Computed values

Formula; Space group; System; Method; n at 589 nm (for ħω < direct Eg); Birefringence Δn at 589 nm for a photon energy below the direct gap
ZnBeO2; Pna21; gap: HSE06, wavelength: 589, thickness: 500; r2SCAN with independent particles and HSE06's gap, at 589 nm; 1.84; 0.026
Rb2CaHf11N16; P-3m1; gap: HSE06, wavelength: 589, thickness: 500; r2SCAN with independent particles and HSE06's gap, at 589 nm; 2.67; 0.317
Ca3Be4Zn2As6; P-3m1; gap: HSE06, wavelength: 589, thickness: 500; r2SCAN+rVV10 with independent particles and HSE06's gap, at 589 nm; 3.43; 0.164
wurtzite BAs; P6_3mc; gap: HSE06, wavelength: 589, thickness: 500; r2SCAN with independent particles and HSE06's gap, at 589 nm; 3.07; 0.109
Li2ZnSiO4; Pc; gap: G0W0, wavelength: 589, thickness: 500; r2SCAN with independent particles and G0W0's gap, at 589 nm; 1.61; 0.010